Calculated properties

DFT (LDA) gives a (10$\bar{1}$0)-oriented Sn$_{7}$In$_{2}$ surface in P$\bar{3}$1m, #162 (4.9 Å film) (remark: doubtful: it includes the strain energy of another functional's geometry) a surface energy per unit area of 0.54 J m-2. DFT-HSE06 gives the (100) surface of Mg6CuZn in I4/mmm (6.6 Å film) an electronic density of states near the Fermi level (within about 0.2 eV) of 0.369 states/eV per atom.